Computed values

Formula, Case, Method, Remark, ⁷¹Ga quadrupole coupling constant (C_Q) [MHz]
amorphous gallium-zinc oxide (1:1 Ga:Zn), "Ga atom (bonded to 4 O; 3.80 Å from the defect) at an O vacancy with one H 3.9 Å away (charge -1; as H on metal; the missing O was bonded to 3 Ga; the metals nearest to the vacant site are Ga at 1.3 Å, Ga at 1.5 Å, Zn at 1.8 Å, Zn at 3.2 Å and Zn at 3.3 Å)", HSE06 on r2SCAN geometries, such values missed their lab check; a learned potential made the glass; metals trap two of the electrons, 19.2